Computed values

[optB88-vdW on rev-vdW-DF2 geometries] bare monoclinic ZrO2(001), ordered monolayer of the alcohol C8H18O (R-OH → RO* + H*, R = octyl, H* on a surface anion), 2.48 molecules per nm², 2 per cell (remark: not checked against measurements; the surface may rebuild to a lower form): reaction energy per molecule relative to the uncoated surface and gas-phase molecules (negative = favorable) = -2.83 eV
[BEEF-vdW on rev-vdW-DF2 geometries] bare Mo(110), ordered monolayer of the carboxylic acid C12H22O2 (R-COOH → RCOO* + ½ H2, R = undec-10-enyl), 4.09 molecules per nm², 2 per cell (remark: not checked against measurements; a carboxylate has bent over, and binds through its carbon too): reaction energy per molecule relative to the uncoated surface and gas-phase molecules (negative = favorable) = -2.34 eV
[rev-vdW-DF2] uncoated W2N(001) in the tetragonal β-Mo2N structure type, ordered monolayer of the carboxylic acid C5H10O2 (R-COOH → RCOO* + ½ H2, R = butyl), 3.64 molecules/nm², 2 per cell (remark: not checked against measurements; the uncoated surface has a lower, rebuilt form): reaction energy per molecule relative to the uncoated surface and gas-phase molecules (negative = favorable) = -3.14 eV, reaction energy per unit area relative to the uncoated surface and gas-phase molecules (negative = favorable) = -11.4 eV/nm²
[optB88-vdW on rev-vdW-DF2 geometries] uncoated beta-Ga2O3(010), ordered monolayer of the sulfonic acid C6H6O3S (R-SO3H → RSO3* + H*, R = phenyl, H* on a surface anion), 4.37 molecules/nm², 3 per cell (remark: not checked against measurements; the uncoated surface has a lower, rebuilt form): reaction energy per molecule relative to the uncoated surface and gas-phase molecules (negative = favorable) = -3.06 eV
[BEEF-vdW on rev-vdW-DF2 geometries] bare rutile SnO2(110), ordered monolayer of the carboxylic acid C13H23F3O2 (R-COOH → RCOO* + H*, R = 12,12,12-trifluorododecyl, H* on a surface anion), 4.66 molecules per nm², 2 per cell (remark: not checked against measurements; sensitive to the slab's thickness; not every molecule is bonded to the surface; protons moved, so the layer isn't quite the equation's product): reaction energy per molecule relative to the uncoated surface and gas-phase molecules (negative = favorable) = -2.24 eV
[rev-vdW-DF2] unmodified aluminum (111), ordered monolayer of the phosphonic acid C6H7O3P (R-PO(OH)2 → RPO3* + H2, R = phenyl), 4.84 molecules/nm², 2 per cell (remark: not checked against measurements; a thicker slab binds a little more weakly; the molecules pull a cation off the surface, and may etch it): reaction energy per molecule relative to the uncoated surface and gas-phase molecules (negative = favorable) = -4.20 eV, reaction energy per unit area relative to the uncoated surface and gas-phase molecules (negative = favorable) = -20.3 eV/nm²
[rev-vdW-DF2] unmodified tantalum (110), ordered monolayer of the amine C4H11N (R-NH2 → RNH2*, R = butyl), 4.35 molecules/nm², 1 per cell (remark: not checked against measurements): reaction energy per molecule relative to the uncoated surface and gas-phase molecules (negative = favorable) = -1.27 eV, reaction energy per unit area relative to the uncoated surface and gas-phase molecules (negative = favorable) = -5.5 eV/nm², substrate workfunction (WF) before SAM deposition = 5.03 eV
[BEEF-vdW on rev-vdW-DF2 geometries] 4H-SiC(0001), with one OH on each top Si atom, ordered monolayer of the silanetriol C6H3F5O3Si (O-H* + R-Si(OH)3 → O-Si(OH)2R* + H2O, R = pentafluorophenyl), 3.49 molecules per nm², 2 per cell (remark: not checked against measurements; on the hexagonally stacked one of this polytype's two terraces; the silanes aren't cross-linked): reaction energy per molecule relative to the uncoated surface and gas-phase molecules (negative = favorable) = 0.26 eV
[rev-vdW-DF2] clean GaN(10-10), ordered monolayer of the sulfonic acid C6H6O3S (R-SO3H → RSO3* + H*, R = phenyl, H* on a surface anion), 3.04 molecules/nm², 1 per cell (remark: not checked against measurements): reaction energy per molecule relative to the uncoated surface and gas-phase molecules (negative = favorable) = -3.98 eV, reaction energy per unit area relative to the uncoated surface and gas-phase molecules (negative = favorable) = -12.1 eV/nm²
[optB88-vdW on rev-vdW-DF2 geometries] unmodified platinum (111), ordered monolayer of the amine C8H19N (R-NH2 → RNH2*, R = octyl), 4.28 molecules/nm², 2 per cell (remark: not checked against measurements): reaction energy per molecule relative to the uncoated surface and gas-phase molecules (negative = favorable) = -1.86 eV
[r2SCAN+rVV10 on rev-vdW-DF2 geometries] unmodified nickel (111), ordered monolayer of the carboxylic acid C13H10O2 (R-COOH → RCOO* + ½ H2, R = biphenyl-4-yl), 4.81 molecules/nm², 2 per cell (remark: not checked against measurements): reaction energy per molecule relative to the uncoated surface and gas-phase molecules (negative = favorable) = -1.90 eV, substrate workfunction (WF) before SAM deposition = 5.04 eV
[optB88-vdW on rev-vdW-DF2 geometries] unmodified cobalt (0001), ordered monolayer of the carboxylic acid C12H24O3 (R-COOH → RCOO* + ½ H2, R = 11-hydroxyundecyl), 5.44 molecules/nm², 2 per cell (remark: not checked against measurements): reaction energy per molecule relative to the uncoated surface and gas-phase molecules (negative = favorable) = -2.55 eV
[rev-vdW-DF2] bare tetragonal SrTiO3(001), SrO-ended, ordered monolayer of the sulfonic acid C12H26O3S (R-SO3H → RSO3* + H*, R = dodecyl, H* on a surface anion), 4.95 molecules/nm², 3 per cell (remark: not checked against measurements): reaction energy per molecule relative to the uncoated surface and gas-phase molecules (negative = favorable) = -3.40 eV, reaction energy per unit area relative to the uncoated surface and gas-phase molecules (negative = favorable) = -16.8 eV/nm²
[r2SCAN+rVV10 on rev-vdW-DF2 geometries] clean AlN(10-10), ordered monolayer of the phosphonic acid C7H9O3P (R-PO(OH)2 → RPO3H* + H*, R = benzyl, H* on a surface anion), 2.59 molecules/nm², 2 per cell (remark: not checked against measurements; protons moved, so the layer isn't quite the equation's product): reaction energy per molecule relative to the uncoated surface and gas-phase molecules (negative = favorable) = -7.48 eV
[BEEF-vdW on rev-vdW-DF2 geometries] unmodified iridium (111), ordered monolayer of the phosphonic acid C6H2F5O3P (R-PO(OH)2 → RPO3H* + ½ H2, R = pentafluorophenyl), 2.62 molecules/nm², 1 per cell (remark: not checked against measurements; a thicker slab probably binds a little more strongly): reaction energy per molecule relative to the uncoated surface and gas-phase molecules (negative = favorable) = -0.99 eV
[r2SCAN+rVV10 on rev-vdW-DF2 geometries] pristine α-Al2O3(1-102), ordered monolayer of the carboxylic acid C5H10O2 (R-COOH → RCOO* + H*, R = butyl, H* on a surface anion), 4.11 molecules/nm², 1 per cell (remark: not checked against measurements): reaction energy per molecule relative to the uncoated surface and gas-phase molecules (negative = favorable) = -3.48 eV
[optB88-vdW on rev-vdW-DF2 geometries] clean RuO2(110), ordered monolayer of the phosphonic acid C8H19O3P (R-PO(OH)2 → RPO3H* + H*, R = octyl, H* on a surface anion), 5.1 molecules/nm², 2 per cell (remark: not checked against measurements; r2SCAN+rVV10's magnetism here may be an artefact; not every molecule is bonded to the surface; protons moved, so the layer isn't quite the equation's product; without spin, though the layer may be magnetic): reaction energy per molecule relative to the uncoated surface and gas-phase molecules (negative = favorable) = -3.42 eV
[optB88-vdW on rev-vdW-DF2 geometries] bare β-Mo2N(001), ordered monolayer of the phosphonic acid C4H11O3P (R-PO(OH)2 → RPO3H* + ½ H2, R = butyl), 3.69 molecules per nm², 2 per cell (remark: not checked against measurements; r2SCAN+rVV10's magnetism here may be an artefact; the uncoated surface has a lower, rebuilt form; protons moved, so the layer isn't quite the equation's product): reaction energy per molecule relative to the uncoated surface and gas-phase molecules (negative = favorable) = -3.77 eV
[BEEF-vdW on rev-vdW-DF2 geometries] bare RuAl(110), ordered monolayer of the amine C4H11N (R-NH2 → RNH2*, R = butyl), 5.32 molecules per nm², 2 per cell (remark: not checked against measurements; r2SCAN+rVV10's magnetism here may be an artefact): reaction energy per molecule relative to the uncoated surface and gas-phase molecules (negative = favorable) = -0.79 eV, substrate workfunction (WF) before SAM deposition = 4.91 eV
[r2SCAN+rVV10 on rev-vdW-DF2 geometries] clean rutile GeO2 (110) surface, ordered monolayer of the phosphonic acid C12H27O3P (R-PO(OH)2 → RPO3H* + H*, R = dodecyl, H* on a surface anion), 4.2 molecules/nm², 3 per cell (remark: not checked against measurements; sensitive to the slab's thickness; not every molecule is bonded to the surface; a proton has passed between the heads, so the equation gives their average form): reaction energy per molecule relative to the uncoated surface and gas-phase molecules (negative = favorable) = -3.60 eV
[rev-vdW-DF2] clean TiN(100), ordered monolayer of C6H6O (R-OH → RO* + ½ H2, R = phenyl), 4.48 molecules/nm², 2 per cell (remark: not checked against measurements): reaction energy per molecule relative to the uncoated surface and gas-phase molecules (negative = favorable) = -1.58 eV, reaction energy per unit area relative to the uncoated surface and gas-phase molecules (negative = favorable) = -7.1 eV/nm², substrate workfunction (WF) before SAM deposition = 3.18 eV
[r2SCAN+rVV10 on rev-vdW-DF2 geometries] uncovered (10-10) surface of hexagonal wurtzite-type ZnO, ordered monolayer of the carboxylic acid C3H6O2 (R-COOH → RCOO* + H*, R = ethyl, H* on a surface anion), 4.47 molecules/nm², 3 per cell (remark: not checked against measurements): reaction energy per molecule relative to the uncoated surface and gas-phase molecules (negative = favorable) = -2.26 eV
[rev-vdW-DF2] clean ZrN(100), ordered monolayer of the amine C12H27N (R-NH2 → RNH2*, R = dodecyl), 3.18 molecules/nm², 1 per cell (remark: not checked against measurements): reaction energy per molecule relative to the uncoated surface and gas-phase molecules (negative = favorable) = -1.93 eV, reaction energy per unit area relative to the uncoated surface and gas-phase molecules (negative = favorable) = -6.1 eV/nm², substrate workfunction (WF) before SAM deposition = 2.73 eV
[rev-vdW-DF2] (0001) plane of low quartz (α-SiO2) with a silanol number of 9.7 OH/nm² (all geminal), ordered monolayer of the aminosilane C11H19NSi (O-H* + R-SiMe2(NMe2) → O-SiMe2R* + HNMe2, R = benzyl), 2.44 molecules/nm², 2 per cell (remark: not checked against measurements): reaction energy per molecule relative to the uncoated surface and gas-phase molecules (negative = favorable) = -0.87 eV, reaction energy per unit area relative to the uncoated surface and gas-phase molecules (negative = favorable) = -2.1 eV/nm²